Calculated properties

LAK on r2SCAN geometries gives an O atom (bonded to 2 Ga and 1 Zn; 1.82 Å from the defect) at interstitial H (charge +1; as a hydroxyl; nearest metals Ga at 2.4 Å, Zn at 2.6 Å, Ga at 2.7 Å, Ga at 2.9 Å and Zn at 3.0 Å) in amorphous In-Ga-Zn oxide (In:Ga:Zn = 1:3:2) (remark: such values missed their lab check; a learned potential made the glass) a quadrupole coupling C_Q of ¹⁷O of 4.02 MHz.
DLPNO-CCSD(T)/CBS//B3LYP-D4 plus ωB97M-V/SMD solvation gives the aqueous cleavage of the Si-Si bond of SiH(SiH3)(OH)-SiH3 (a cluster model of silicon) by HF with H3O⁺ (3 further explicit waters, etchant at 1 mol/L, its parts already together, associative path) (remark: this method missed its lab check; the change with temperature is unreliable) a log10 of the Eyring rate per bond in s⁻¹ (80 °C, 1 mol/L of preassociated etchant) of -6.8.
PBEsol predicts that monoclinic (P21/c) HfO2 with Sc on 6.25% of the cation sites and V on 6.25% of the cation sites (stress-free, one quasi-random Hf28Sc2V2O64 cell) has a mean static permittivity (at fixed strain) of 25.1, a lowest principal static permittivity (at fixed strain) of 15.9, a middle principal static permittivity (at fixed strain) of 24.1 and a highest principal static permittivity (at fixed strain) of 35.3.
r2SCAN on HSE06 geometries predicts that Lu on Hf's site next to Ta on Hf's site in monoclinic HfO2 [P21/c] (charge -1, spin 1/2, about C1 symmetry, nucleus: Ta with 7 O at 2.00 to 2.24 Å, part of the defect and with the most spin) has a net spin on the atom (in its Voronoi cell) of 0.642 electrons.
HSE06 gives the point defect $\mathrm{Co_{i}}$ in alpha-Al$_2$O$_3$ (charge 0, spin 1/2, about C1 symmetry, nucleus: Al with 5 O at 1.81 to 2.22 Å and 1 Co at 2.07 Å, 2.07 Å from the atom with the most spin) (remark: this charge is never the stable one; the isotropic part lacks core polarization) a principal ²⁷Al hyperfine value (smallest in size) of -364 MHz, a principal ²⁷Al hyperfine value (middle in size) of -364 MHz and a principal ²⁷Al hyperfine value (largest in size) of -391 MHz.
harmonic transition-state theory on rev-vdW-DF2 gives the reaction Al(N(CH3)2)(EtCp)* → Al(N(CH3)2)* + (EtCp)* on Al-terminated NiAl(100) (remark: this method missed its lab check on barriers; the barrier may be far too high, as the top wasn't joined to the reactant; no saddle, as the path falls straight to the products) a log10 of the backward rate constant in s⁻¹ (300 °C, per site at unit coverages) of 2.0.
HSE06 predicts that an O atom (bonded to 2 Zr at 2.06 to 2.22 Å and 2 Hf at 2.11 to 2.38 Å; 2.7 Å from the defect's centre; 2.9 Å into the orthorhombic Hf0.5Zr0.5O2 from the interface) at an O vacancy (charge +2; 4.5 Å into the orthorhombic Hf0.5Zr0.5O2 from the interface) in a stack of Hf$_{0.5}$Zr$_{0.5}$O$_2$ (orthorhombic, (100) orientation) on SiO$_2$ (amorphous) (remark: one small model of the interface; the alloy is an ordered stand-in) has an intrinsic-atomic-orbital (IAO) charge of O (ground state) of -0.79 e.
r2SCAN predicts that an O atom (neighbours Ga at 1.99 Å (which has 5 O), Ga at 2.04 Å (5 O), In at 2.13 Å (4 O), In at 2.20 Å (6 O); 2.48 Å from the defect) at interstitial H (charge -1; as H on metal; nearest metals Ga at 1.7 Å, In at 1.9 Å, Ga at 2.8 Å, Ga at 3.0 Å and Ga at 3.0 Å) in amorphous indium gallium zinc oxide with an atomic ratio of In:Ga:Zn = 2:3:1 (remark: such values missed their lab check; a learned potential made the glass; usually not the lowest form at this charge) has a quadrupole coupling C_Q of ¹⁷O of 2.18 MHz and a field-gradient asymmetry η of 0.78.
r2SCAN on r2SCAN+rVV10 geometries predicts that a surface Ir atom (bonded to 9 Ir, and to W of the adsorbate; level with the adsorbate-free surface's top heavy atom) beside the adsorbed product of the step W(CO)6 → W(CO)5* + CO* on adsorbate-free Ir(111) (coverage 0.98 per nm²) (remark: the product may have lower forms) has a Bader charge of Ir (ground state) of -0.24 e and a Bader charge of Ir (with the core hole, counting its charge) of -0.38 e.
HSE06 gives a near-interface V_Si in the HfO$_2$/SiO$_2$/Si(110) gate stack (6.5 Å into the Si from interface 4, the lower (110) face of Si against SiO2, at a site bonded to 4 Si) (remark: one site in one model) a net spin moment (charge state +1) of 1 μB, a shortest distance across the vacancy, Si-Si (charge state +1) of 2.89 Å and a largest Hirshfeld spin of one atom, on Si (charge state +1) of 0.47 μB.
HSE06 on r2SCAN geometries gives a Zn atom (bonded to 4 O; 3.26 Å from the defect) at an O vacancy with one H 4.1 Å away (charge -1; as H on metal; the missing O was bonded to 2 In and 2 Zn; the metals nearest to the vacant site are Zn at 1.6 Å, In at 1.8 Å, In at 2.5 Å, In at 3.1 Å and Zn at 3.3 Å) in amorphous In-Zn oxide (In:Zn = 1:1) (remark: such values missed their lab check; a learned potential made the glass; metals trap two of the electrons, and in HSE06 such forms are almost never as stable as charge +1) a quadrupole coupling C_Q of ⁶⁷Zn of 19.8 MHz.
optB86b-vdW gives In$_2$S$_3$ bilayer (α-In$_2$Se$_3$ type) with the upper layer fourfold side down on the lower layer fourfold side up, sliding from AcBbA BcCaB to AcBbA CaAbC (at -2% biaxial strain, sites lettered from the bottom, anions in capitals) (remark: the same calculation in r2SCAN+rVV10 missed its lab check; a layer's own planes slip at some shifts, so it may keep its form only by symmetry) a width of a shear domain wall (Frenkel-Kontorova model) of 3.63 nm.
RPBE on r2SCAN geometries predicts that the recoil ejection of H from the surface of HCl-modified Si(100) (5.1 HCl nm⁻² added to the bare p(2×2) buckled-dimer surface) (kick along the outward normal to the H atom, which has 1 H-Si bond to the surface and lies 0.81 Å below the highest atom, 1.18 nm² cell at 0 K) (remark: the same calculation in r2SCAN missed its lab check on differences between elements' cohesive energies) has a frozen-atom removal energy (to take neutral H far away with every atom frozen) of 3.43 eV.
HSE06-D3(BJ)//r2SCAN+rVV10 gives the reaction O-H* + Zr(OtBu)4 → O-Zr(OtBu)3* + tBuOH (first ligand exchange) on hydroxylated monoclinic ZrO2(-111), with 4.5 bridging OH per nm² (1.33 nm² cell) a computed gap of the thin slab with its surface states (before the step) of 5.54 eV, a highest occupied level of the slab (before the step, relative to vacuum) of -7.23 eV, a lowest unoccupied level of the slab (before the step, relative to vacuum) of -1.69 eV, a computed gap of the thin slab with its surface states (at the transition state) of 5.41 eV, a computed gap of the thin slab with its surface states (after the step, with any gaseous product gone) of 5.47 eV and a highest occupied level of the slab (after the step, with any gaseous product gone, relative to vacuum) of -6.39 eV.
RPBE ΔSCF on r2SCAN+rVV10 geometries gives a surface Cu atom (bonded to 9 Cu, and to O of the adsorbate; 0.1 Å above the adsorbate-free surface's top heavy atom) beside intact adsorbed POCl3 on adsorbate-free Cu(111) (coverage 1.14 per nm²) (remark: its lab check passed, but had no case like this; at best metastable, as a reacted form is lower) a core-level Cu 2p3/2 binding energy (from the Fermi level, calibrated to one measured line) of 932.46 eV and a core-level Cu 2p3/2 binding-energy shift (relative to the substrate's own line) of -0.35 eV.
ωB97M-V/C-PCM//B3LYP-D4 with no outer waters gives the equilibrium [Cr(H$_2$O)$_6$]³⁺ + C$_{10}$H$_{12}$N$_2$O$_8$⁴⁻ ⇌ [Cr(C$_{10}$H$_{12}$N$_2$O$_8$)]⁻ + 6 H$_2$O in aqueous solution (ligand, in any protonation state: ethylenediaminetetraacetate) (remark: the same calculation in ωB97M-V/SMD missed its lab check) a log10 of the binding constant at 25 °C of 95.8.